{"formula": "Sr4Ag3Ga", "sg": "Pmm2", "xc": "LDA", "DOS within ~0.2 eV of E_F [states/eV per atom]": 0.587}
{"formula": "Sc4AsSe3", "sg": "I4/mmm", "xc": "LDA", "remark": "doubtful: it includes the strain energy of another functional's geometry", "ΔE_f [eV atom⁻¹]": -1.68}